Computed values

Q: What does rev-vdW-DF2//r2SCAN+rVV10 give for the reaction SiMe2(C2H4CF3)(NMe2) → C7H15F3NSi* + H* (by C-H scission, on the surface's metal atoms; SiMe2(C2H4CF3)(NMe2) = (dimethylamino)dimethyl(3,3,3-trifluoropropyl)silane) on pristine TiN(100) (1.16 nm² surface unit cell) (remark: not checked against measurements)?
A: The E(adsorbed products) − E(separated reactants) is -0.70 eV.

Q: What does optB88-vdW//r2SCAN+rVV10 give for the reaction WOCl4 → WOCl3* + Cl* at a full inhibitor layer of aniline (bound by aniline → C6H6N* + ½ H2; 2.7 per nm²) on bare W(110) (1.48 nm² cell) (remark: not checked against measurements)?
A: The E(adsorbed products) − E(separated reactants) is -1.84 eV.

Q: What does r2SCAN+rVV10 give for the reaction Mo(CO)3(cht·H)* + H2 → MoH(CO)3(cht·H)* + H* (with that H on an atom that held the fragment) on amorphous WO3 with 4.1 OH per nm² (a model of tungsten's native oxide), carrying the product of O-H* + Mo(cht)(CO)3 → O-Mo(CO)3(cht·H)* (1.46 nm² surface unit cell) (remark: not checked against measurements; a product has no bond to the surface, and might desorb; one patch of a glass that a learned potential made; other bonds change too; the precursor's own reaction is doubtful)?
A: The E(adsorbed products) − E(separated reactants) is 0.08 eV.

Task: estimate the rev-vdW-DF2//r2SCAN+rVV10 result for the reaction Ru(PhEt)(Et-chd) → Ru(Et-chd)* + PhEt* (Ru(PhEt)(Et-chd) = (1-ethyl-1,4-cyclohexadiene)(ethylbenzene)ruthenium) at a full inhibitor layer of acetylacetone (enol) (bound by Hacac → C5H7O2* + ½ H2; 2.7 per nm²), less one molecule per cell, on bare Cu(111) (1.48 nm² cell) (remark: not checked against measurements; the inhibitors move aside, over an unknown barrier).
Answer: E(adsorbed products) − E(separated reactants) -0.65 eV